- YB3O6 (yttrium metaborate) (space group P-6c2): r2SCAN meta-GGA formation enthalpy -2.87 eV per atom
- K2BaSrAs2 (space group R3m): r²SCAN+rVV10 formation enthalpy -0.94 eV per atom